First-principles data

Calculations on Sr2LaCu (space group P4mm) with r2SCAN meta-GGA yield a theoretical density of 4.183 g/cm³, an average nearest-neighbour interatomic distance of 3.333 Å, a length of lattice vector a of 3.810 Å, a c-axis length of 10.33 Å and an average distance from the Sr site to the atoms in its nearest-neighbour shell of 4.003 Å.

Calculations on K4Pd2S5O (space group Cm) with DFT (PBEsol) yield a mean atomic volume of 21.2 Å³ per atom.

Calculations on ScGaAlN3 (space group I4mm) (+1.6% uniaxial strain along [001], other dimensions held) with PBE0 yield a computed min. direct gap of 2.775 eV.

With BEEF-vdW, we obtain for Mo2RhNi (space group Pmmm) a lowest q = 0 optical phonon frequency ν_opt (minus sign if imaginary) of 124.2 1/cm.

Calculations on Cs2SrH4 (space group I4/mmm) with DFT (PBEsol) yield a bulk modulus K of 16 GPa.

With r2SCAN meta-GGA, we obtain for HfN (space group P6_3/mmc) an elastic Debye temperature θD of 519.9 K. Measurements on HfN (NaCl type, Fm-3m) find a Debye temperature of 291 K (298 K, diffraction, X-ray Debye-Waller factors).

With optB88-vdW, we obtain for CsSrAs (space group P4/nmm) a mean atomic volume of 40.7 Å³ per atom.

With PBEsol+D3(BJ)+SOC, we obtain for LiS8 (space group C2/m) an electronic density of states near the Fermi level (within about 0.4 eV) of 0.269 states/eV per atom.

Calculations on La2Ni2I (space group P-6m2) with r2SCAN meta-GGA yield a mean atomic volume of 26.1 Å³ per atom.

Calculations on Na2PdH6 (space group Fm-3m) with r2SCAN+D3(BJ) (remark: without LO-TO splitting) yield a maximum zone-center phonon frequency (no LO-TO splitting) of 2013 1/cm.

With DFT-LDA, we obtain for BaPbNb2O6 (space group Fm-3m) (at 7.5 GPa) a mean atomic volume of 12.5 Å³ per atom.

With DFT (PBEsol), we obtain for MgSn4SeTe4 (space group I4mm) a formation enthalpy of -0.41 eV/atom.

Calculations on BaHfBi2 (space group R-3m) ((0001) biaxial strain, ε = +2%) with DFT (PBEsol) (remark: without LO-TO splitting) yield a maximum zone-center phonon frequency (no LO-TO splitting) of 118 1/cm.

With PET-OMat-S+D3(BJ) (machine-learned potential), we obtain for BI3 (space group P6_3/m) (at p = 8 GPa) a lowest q = 0 optical phonon frequency ν_opt (minus sign if imaginary) of 41.64 1/cm.

With HSE06 hybrid DFT, we obtain for Ti4GaGeN2 (space group P-6m2) an electronic density of states near the Fermi level (within about 0.2 eV) of 0.361 states/eV per atom.

Calculations on MgCd2ZnSe4 (space group R3m) with DFT (PBEsol) (remark: without LO-TO splitting) yield a maximum zone-center phonon frequency (no LO-TO splitting) of 299 1/cm.

With r2SCAN meta-GGA, we obtain for In3GaP2Sb2 (space group Cm) a theoretical density of 5.199 g/cm³, an average nearest-neighbour interatomic distance of 2.539 Å, a length of lattice vector a of 14.36 Å, a unit-cell parameter b of 4.326 Å, a c-axis length of 7.515 Å and an angle β between the conventional lattice vectors a and c of 99.95 degrees.

With AM05, we obtain for BaMgAl (space group I4/mmm) a formation enthalpy of -0.09 eV/atom.

With r2SCAN meta-GGA, we obtain for RbCaSbI6 (space group P312) ((0001) biaxial strain, ε = +1.5%) a lowest q = 0 optical phonon frequency ν_opt (minus sign if imaginary) of 15.90 1/cm.

With HSE06 hybrid DFT, we obtain for LaCo3Pd2 (space group Cmmm) (-3% [010] uniaxial strain) (remark: doubtful: the cells may be in different spin or electronic states, so their differences needn't come from the stated change) a mean atomic volume of 17.0 Å³ per atom.

Calculations on TaPtSe3Te (space group Cm) ((100) biaxial strain, ε = -1.2%) with rVV10 (remark: doubtful: the average over energy may be far from the value at the Fermi level itself, and can even change the other way) yield an electronic density of states near the Fermi level (within about 0.2 eV) of 0.588 states/eV per atom.

With MACE-MPA-0 (machine-learned potential), we obtain for Zr2SbS (space group R3m) a VRH shear modulus G of 62.86 GPa, a modulus of elasticity (Hill average) of 160.8 GPa, a C11 of 176.3 GPa, a C12 of 68.94 GPa, a C13 of 103.3 GPa and a C33 of 208.4 GPa.

Calculations on AlYSn2 (space group I4/mmm) with r2SCAN meta-GGA (remark: without LO-TO splitting) yield a maximum zone-center phonon frequency (no LO-TO splitting) of 225 1/cm.

Calculations on Mg2TiSe4 (space group Fd-3m) (at 1.5 GPa) with HSE06 hybrid DFT yield a mean atomic volume of 22.8 Å³ per atom.